First-principles data

compound; system; functional; nearest-neighbour O–S distance, charge state 0 [Å]
rhombohedral molybdenum(IV) sulfide; oxygen interstitial (O_i); DD-RSH-CAM; 1.44